Calculated properties

r²SCAN+U gives Na9Co2O7 [Pca21] a Co 3d PDOS per atom integrated over occupied states of 7.0, a centroid of the occupied Co 3d PDOS (E$_{VBM}$ = 0) of -3.73 eV, an O 2p PDOS per atom integrated over occupied states of 5.3 and a centroid of the occupied O 2p PDOS (E$_{VBM}$ = 0) of -2.21 eV. DFT-r2SCAN predicts that Ag$_{4}$ZnIn [C2/m] has an Ag 4d PDOS per atom integrated over occupied states of 9.8, an occupied Ag 4d band centre relative to E$_{F}$ of -5.10 eV, a Zn 3d PDOS per atom integrated over occupied states of 10, an occupied Zn 3d band centre relative to E$_{F}$ of -7.75 eV, an In 5s PDOS per atom integrated over occupied states of 1.5 and an occupied In 5s band centre relative to E$_{F}$ of -5.92 eV. r²SCAN+rVV10 predicts that FrSb$_{2}$Te$_{4}$ [P$\bar{1}$] has a Sb 5s PDOS per atom integrated over occupied states of 1.9, a centroid of the occupied Sb 5s PDOS (E$_{VBM}$ = 0) of -8.94 eV, a Sb 5p PDOS per atom integrated over occupied states of 2.8, a Te 5s PDOS per atom integrated over occupied states of 1.9, a centroid of the occupied Te 5s PDOS (E$_{VBM}$ = 0) of -10.83 eV and a Te 5p PDOS per atom integrated over occupied states of 4.4. DFT-r2SCAN predicts that NdCo9Si4 [I4/mcm, tetragonal] has a Nd 5d PDOS per atom integrated over occupied states of 2.4, an occupied Nd 5d band centre relative to E$_{F}$ of -3.01 eV, a Co 3d PDOS per atom integrated over occupied states of 7.9, an occupied Co 3d band centre relative to E$_{F}$ of -2.39 eV, a Si 3p PDOS per atom integrated over occupied states of 3.1 and an occupied Si 3p band centre relative to E$_{F}$ of -4.35 eV. DFT-r2SCAN gives Ba$_{2}$Ru$_{2}$Si$_{2}$C [C2/m] a Ba 5p PDOS per atom integrated over occupied states of 6.0, an occupied Ba 5p band centre relative to E$_{F}$ of -13.51 eV, a Ru 4d PDOS per atom integrated over occupied states of 7.4, an occupied Ru 4d band centre relative to E$_{F}$ of -2.91 eV, a Si 3p PDOS per atom integrated over occupied states of 3.1 and an occupied Si 3p band centre relative to E$_{F}$ of -2.56 eV. DFT-r2SCAN gives Ag$_{2}$WTe$_{4}$O$_{12}$ [C2/c] a Te 5p PDOS per atom integrated over occupied states of 1.9, a centroid of the occupied Te 5p PDOS (E$_{VBM}$ = 0) of -4.76 eV, an O 2p PDOS per atom integrated over occupied states of 5.0 and a centroid of the occupied O 2p PDOS (E$_{VBM}$ = 0) of -3.31 eV. r²SCAN+rVV10 predicts that Rb2Hg2PdCl8 [C2/m] has a Cl 3p PDOS per atom integrated over occupied states of 5.5 and a centroid of the occupied Cl 3p PDOS (E$_{VBM}$ = 0) of -2.47 eV. DFT-r2SCAN gives Nb$_{3}$Ru$_{3}$Ge$_{2}$Si [P31m] a Nb 4d PDOS per atom integrated over occupied states of 4.2, an occupied Nb 4d band centre relative to E$_{F}$ of -2.85 eV, a Ru 4d PDOS per atom integrated over occupied states of 7.4, an occupied Ru 4d band centre relative to E$_{F}$ of -2.95 eV, a Ge 4s PDOS per atom integrated over occupied states of 1.2 and an occupied Ge 4s band centre relative to E$_{F}$ of -9.97 eV. DFT-r2SCAN gives Sn(PO4)(OH) [P-1] a P 3p PDOS per atom integrated over occupied states of 1.0, a centroid of the occupied P 3p PDOS (E$_{VBM}$ = 0) of -4.99 eV, an O 2p PDOS per atom integrated over occupied states of 5.0 and a centroid of the occupied O 2p PDOS (E$_{VBM}$ = 0) of -2.82 eV. DFT-r2SCAN gives LaPt$_{2}$Sn [P6$_{3}$/mmc] a La 5d PDOS per atom integrated over occupied states of 2.1, an occupied La 5d band centre relative to E$_{F}$ of -2.92 eV, a La 4f PDOS per atom integrated over occupied states of 0.2, an occupied La 4f band centre relative to E$_{F}$ of -2.29 eV, a Pt 5d PDOS per atom integrated over occupied states of 9.0 and an occupied Pt 5d band centre relative to E$_{F}$ of -3.30 eV. DFT-r2SCAN predicts that CaLa$_{2}$Al$_{9}$ [R$\bar{3}$m] has a La 5d PDOS per atom integrated over occupied states of 2.5, an occupied La 5d band centre relative to E$_{F}$ of -2.22 eV, a La 4f PDOS per atom integrated over occupied states of 0.2, an occupied La 4f band centre relative to E$_{F}$ of -1.40 eV, an Al 3p PDOS per atom integrated over occupied states of 2.2 and an occupied Al 3p band centre relative to E$_{F}$ of -3.46 eV. r²SCAN+U+rVV10 gives AgMnCl5 [Cc] an Ag 4d PDOS per atom integrated over occupied states of 9.5, a centroid of the occupied Ag 4d PDOS (E$_{VBM}$ = 0) of -3.14 eV, a Mn 3d PDOS per atom integrated over occupied states of 5.1, a centroid of the occupied Mn 3d PDOS (E$_{VBM}$ = 0) of -3.80 eV, a Cl 3p PDOS per atom integrated over occupied states of 5.4 and a centroid of the occupied Cl 3p PDOS (E$_{VBM}$ = 0) of -2.27 eV. DFT-r2SCAN predicts that MnCo$_{2}$Zn [Imm2] has a Mn 3d PDOS per atom integrated over occupied states of 5.8, an occupied Mn 3d band centre relative to E$_{F}$ of -2.47 eV, a Co 3d PDOS per atom integrated over occupied states of 7.8, an occupied Co 3d band centre relative to E$_{F}$ of -2.54 eV, a Zn 3d PDOS per atom integrated over occupied states of 9.9 and an occupied Zn 3d band centre relative to E$_{F}$ of -7.45 eV. r²SCAN+rVV10 predicts that Rb2CeTe3 [C2/m] has a Rb 4p PDOS per atom integrated over occupied states of 6.0, a centroid of the occupied Rb 4p PDOS (E$_{VBM}$ = 0) of -10.51 eV, a Ce 5d PDOS per atom integrated over occupied states of 2.1, a Ce 4f PDOS per atom integrated over occupied states of 1.1, a centroid of the occupied Ce 4f PDOS (E$_{VBM}$ = 0) of -0.28 eV and a Te 5s PDOS per atom integrated over occupied states of 1.7. DFT-r2SCAN gives RbBS$_{2}$O$_{8}$ [P4/ncc] an O 2p PDOS per atom integrated over occupied states of 4.8 and a centroid of the occupied O 2p PDOS (E$_{VBM}$ = 0) of -2.84 eV. DFT-r2SCAN predicts that Nb$_{2}$Mn$_{3}$Ru [P6$_{3}$/mmc] has a Nb 4d PDOS per atom integrated over occupied states of 4.3, an occupied Nb 4d band centre relative to E$_{F}$ of -2.04 eV, a Mn 3d PDOS per atom integrated over occupied states of 5.6, an occupied Mn 3d band centre relative to E$_{F}$ of -2.78 eV, a Ru 4d PDOS per atom integrated over occupied states of 7.4 and an occupied Ru 4d band centre relative to E$_{F}$ of -2.89 eV. DFT-r2SCAN predicts that KSnO(AsO4) [Pna21] has an As 4s PDOS per atom integrated over occupied states of 0.5, a centroid of the occupied As 4s PDOS (E$_{VBM}$ = 0) of -8.82 eV, an As 4p PDOS per atom integrated over occupied states of 1.2, a centroid of the occupied As 4p PDOS (E$_{VBM}$ = 0) of -4.88 eV, an O 2p PDOS per atom integrated over occupied states of 5.0 and a centroid of the occupied O 2p PDOS (E$_{VBM}$ = 0) of -2.36 eV. r²SCAN+rVV10 gives C$_{20}$H$_{34}$N$_{4}$O$_{18}$U$_{2}$ [P$\bar{1}$] a N 2p PDOS per atom integrated over occupied states of 3.3, a centroid of the occupied N 2p PDOS (E$_{VBM}$ = 0) of -5.57 eV, a H 1s PDOS per atom integrated over occupied states of 0.6, a centroid of the occupied H 1s PDOS (E$_{VBM}$ = 0) of -5.66 eV, a U 6d PDOS per atom integrated over occupied states of 1.7 and a centroid of the occupied U 6d PDOS (E$_{VBM}$ = 0) of -4.60 eV. DFT-r2SCAN predicts that Zr$_{2}$MnSi$_{2}$ [P4/mbm] has a Zr 4d PDOS per atom integrated over occupied states of 3.3, an occupied Zr 4d band centre relative to E$_{F}$ of -2.19 eV, a Mn 3d PDOS per atom integrated over occupied states of 5.6, an occupied Mn 3d band centre relative to E$_{F}$ of -2.48 eV, a Si 3p PDOS per atom integrated over occupied states of 3.0 and an occupied Si 3p band centre relative to E$_{F}$ of -3.32 eV. DFT-r2SCAN predicts that Mn$_{2}$Pd$_{8}$Ga [Immm] has a Ga 4p PDOS per atom integrated over occupied states of 2.0 and an occupied Ga 4p band centre relative to E$_{F}$ of -3.90 eV. DFT-r2SCAN gives BaMgAlGe$_{2}$ [I$\bar{4}$m2] a Ba 5p PDOS per atom integrated over occupied states of 6.0, an occupied Ba 5p band centre relative to E$_{F}$ of -13.66 eV, an Al 3p PDOS per atom integrated over occupied states of 2.3, an occupied Al 3p band centre relative to E$_{F}$ of -3.89 eV, a Ge 4s PDOS per atom integrated over occupied states of 1.6 and an occupied Ge 4s band centre relative to E$_{F}$ of -8.14 eV. DFT-r2SCAN predicts that Sc$_{2}$Mn$_{3}$Si [C2] has a Sc 3d PDOS per atom integrated over occupied states of 1.9, an occupied Sc 3d band centre relative to E$_{F}$ of -1.59 eV, a Mn 3d PDOS per atom integrated over occupied states of 5.6, an occupied Mn 3d band centre relative to E$_{F}$ of -2.92 eV, a Si 3p PDOS per atom integrated over occupied states of 3.4 and an occupied Si 3p band centre relative to E$_{F}$ of -3.51 eV. DFT-r2SCAN predicts that Ta2NbRh3 [P4/mmm] has a Ta 5d PDOS per atom integrated over occupied states of 3.8, an occupied Ta 5d band centre relative to E$_{F}$ of -2.69 eV, a Nb 4d PDOS per atom integrated over occupied states of 4.2, an occupied Nb 4d band centre relative to E$_{F}$ of -2.42 eV, a Rh 4d PDOS per atom integrated over occupied states of 8.2 and an occupied Rh 4d band centre relative to E$_{F}$ of -3.11 eV. r²SCAN+rVV10 predicts that C16H18ClNO3 [P21] has a C 2p PDOS per atom integrated over occupied states of 2.8, a centroid of the occupied C 2p PDOS (E$_{VBM}$ = 0) of -4.37 eV, a H 1s PDOS per atom integrated over occupied states of 0.6, a centroid of the occupied H 1s PDOS (E$_{VBM}$ = 0) of -5.46 eV, an O 2p PDOS per atom integrated over occupied states of 4.8 and a centroid of the occupied O 2p PDOS (E$_{VBM}$ = 0) of -2.92 eV.